DFT (PBEsol) gives PbSi2Ge3 (space group Imm2) a volume per atom of 24.2 A^3/atom.
MACE-MPA-0 (machine-learned potential) predicts that As2GaIn3PSb (space group Pm, No. 6) has a volume per atom of 28.9 A^3/atom.